Simulation summary

Calculations on the (11-20) surface of CuSnSb (P3m1) (10.1 Å film) with GGA-PBEsol yield a mean nearest-neighbour (NN) spacing of 2.598 angstrom, a geometric slab thickness excluding atomic radii of 9.274 angstrom and a shortest nearest-neighbor distance of 2.513 angstrom.